{"formula": "Cmcm YGe(010)/P63/m Si3N4(10-10) interface", "xc": "r²SCAN+rVV10", "remark": "this method failed a lab check: work of separation", "ideal work of separation (W_sep) [J m⁻²]": 2.46}
{"formula": "Fm-3m BaSe(100) on I4/mmm Ba2ZrO4(001)", "xc": "r²SCAN+rVV10", "ideal work of separation (W_sep) [J m⁻²]": 0.44, "minimum interfacial distance [angstrom]": 3.03, "interfacial dipole shift [eV]": 0.72}
{"formula": "Pm-3n W(110)/F-43m InP(110) interface", "xc": "r²SCAN+rVV10", "remark": "this method failed a lab check: work of separation", "ideal work of separation (W_sep) [J m⁻²]": 3.26}
{"formula": "film of Ag(111) on TiSi2(010) (C54 structure)", "xc": "r²SCAN+rVV10", "separation work [J m⁻²]": 2.11, "work of adhesion Wad (at most 2γ_metal) [J m⁻²]": 2.11, "contact angle [deg]": 45, "interface spacing [angstrom]": 1.78}